Calculations on hexagonal lanthanum(III) oxide (space group P-3m1, No. 164) (carriers: electrons) with PBEsol, with the gap widened to HSE06's yield an electronic part of the relative permittivity after widening the bandgap to that of HSE06 of 4.2 and an ε_static (Eg widened to the HSE06 value) of 28.4. With PBEsol, with the gap widened to HSE06's, we obtain for AlSb (space group F-43m) (carriers: electrons) an electronic part of the relative permittivity after widening the bandgap to that of HSE06 of 10.5 and an ε_static (Eg widened to the HSE06 value) of 11.8. With PBEsol, with the gap widened to HSE06's, we obtain for HgCd2BeTe4 (space group I-42m, No. 121) an electronic part of the relative permittivity after widening the bandgap to that of HSE06 of 8.3 and an ε_static (Eg widened to the HSE06 value) of 12.4. Calculations on zinc-blende GaAs (space group F-43m) (carriers: electrons) with PBEsol, with the gap widened to HSE06's yield an electronic part of the relative permittivity after widening the bandgap to that of HSE06 of 11.3 and an ε_static (Eg widened to the HSE06 value) of 13.3. Calculations on ZnBe3Se4 (space group Pmn2_1, No. 31) (carriers: holes) with PBEsol, with the gap widened to HSE06's yield an electronic part of the relative permittivity after widening the bandgap to that of HSE06 of 5.7 and an ε_static (Eg widened to the HSE06 value) of 7.7. With PBEsol, with the gap widened to HSE06's, we obtain for Rb2PbO3 (space group Cmc2_1, No. 36) (carriers: electrons) an electronic part of the relative permittivity after widening the bandgap to that of HSE06 of 3.3 and an ε_static (Eg widened to the HSE06 value) of 10.7. Calculations on α-PbO2-type germanium oxide (carriers: electrons) with PBEsol, with the gap widened to HSE06's yield an electronic part of the relative permittivity after widening the bandgap to that of HSE06 of 4.0 and an ε_static (Eg widened to the HSE06 value) of 14.1. With PBEsol, with the gap widened to HSE06's, we obtain for In2GaAlSe4 (space group P3m1, No. 156) (carriers: electrons) an electronic part of the relative permittivity after widening the bandgap to that of HSE06 of 6.2 and an ε_static (Eg widened to the HSE06 value) of 8.5. With PBEsol, with the gap widened to HSE06's, we obtain for InGaO3 (space group R-3, No. 148) (carriers: electrons) an electronic part of the relative permittivity after widening the bandgap to that of HSE06 of 4.2 and an ε_static (Eg widened to the HSE06 value) of 13.8. Calculations on rocksalt gallium(III) nitride (space group Fm-3m, No. 225) with PBEsol, with the gap widened to HSE06's yield an electronic part of the relative permittivity after widening the bandgap to that of HSE06 of 7.1 and an ε_static (Eg widened to the HSE06 value) of 54.1. With PBEsol, with the gap widened to HSE06's, we obtain for MgCdSi2As2P2 (space group P1) (carriers: holes) an electronic part of the relative permittivity after widening the bandgap to that of HSE06 of 9.4 and an ε_static (Eg widened to the HSE06 value) of 11.8. Calculations on orthorhombic magnesium tin nitride with PBEsol, with the gap widened to HSE06's yield an electronic part of the relative permittivity after widening the bandgap to that of HSE06 of 5.2 and an ε_static (Eg widened to the HSE06 value) of 9.3. Calculations on Y2TeS2 (space group Immm, No. 71) (carriers: holes) with PBEsol, with the gap widened to HSE06's yield an electronic part of the relative permittivity after widening the bandgap to that of HSE06 of 6.1 and an ε_static (Eg widened to the HSE06 value) of 14.6. With PBEsol, with the gap widened to HSE06's, we obtain for LiZrPtIn (space group F-43m, No. 216) (carriers: holes) an electronic part of the relative permittivity after widening the bandgap to that of HSE06 of 16.8 and an ε_static (Eg widened to the HSE06 value) of 24.8. With PBEsol, with the gap widened to HSE06's, we obtain for 2H-AuAlO2 (space group P63/mmc) (carriers: holes) an electronic part of the relative permittivity after widening the bandgap to that of HSE06 of 7.2 and an ε_static (Eg widened to the HSE06 value) of 11.5. Calculations on AgCuAl2S4 (space group I-42m, No. 121) with PBEsol, with the gap widened to HSE06's yield an electronic part of the relative permittivity after widening the bandgap to that of HSE06 of 5.4 and an ε_static (Eg widened to the HSE06 value) of 7.6. With PBEsol, with the gap widened to HSE06's, we obtain for palladium(IV) oxide (PdO2) (space group P-3m1, No. 164) (carriers: electrons) an electronic part of the relative permittivity after widening the bandgap to that of HSE06 of 7.3 and an ε_static (Eg widened to the HSE06 value) of 9.8. Calculations on YAg3Te3 (space group R-3, No. 148) with PBEsol, with the gap widened to HSE06's yield an electronic part of the relative permittivity after widening the bandgap to that of HSE06 of 9.9 and an ε_static (Eg widened to the HSE06 value) of 18.5. With PBEsol, with the gap widened to HSE06's, we obtain for ordered Ge0.5Si0.5C (space group Pmc2_1, No. 26) (carriers: holes) an electronic part of the relative permittivity after widening the bandgap to that of HSE06 of 6.8 and an ε_static (Eg widened to the HSE06 value) of 10.1. Calculations on half-Heusler ZrPtSn (carriers: holes) with PBEsol, with the gap widened to HSE06's yield an electronic part of the relative permittivity after widening the bandgap to that of HSE06 of 15.9 and an ε_static (Eg widened to the HSE06 value) of 19.9. With PBEsol, with the gap widened to HSE06's, we obtain for Cu2AuNbTe4 (space group P-42m, No. 111) (carriers: holes) an electronic part of the relative permittivity after widening the bandgap to that of HSE06 of 9.6 and an ε_static (Eg widened to the HSE06 value) of 10.2. Calculations on ZrAuGa (space group F-43m, No. 216) (carriers: holes) with PBEsol, with the gap widened to HSE06's yield an electronic part of the relative permittivity after widening the bandgap to that of HSE06 of 19.8 and an ε_static (Eg widened to the HSE06 value) of 22.1. Calculations on AgAlSi2AsP3 (space group P1, No. 1) (carriers: holes) with PBEsol, with the gap widened to HSE06's yield an electronic part of the relative permittivity after widening the bandgap to that of HSE06 of 10.7 and an ε_static (Eg widened to the HSE06 value) of 12.7. Calculations on β-vanadia with PBEsol, with the gap widened to HSE06's yield an electronic part of the relative permittivity after widening the bandgap to that of HSE06 of 5.4 and an ε_static (Eg widened to the HSE06 value) of 28.8.